With r²SCAN+rVV10, we obtain for H2CoO2 in P-3m1 (-1.6% biaxial strain in the (0001) plane) a spin polarisation in the vicinity of the Fermi level of -100 %, a maximum site-projected spin moment of 2.703 μ_B, an E(ε) − E(0) of 1.905 meV per atom and a mean biaxial stress (tension positive) of -2.764 GPa.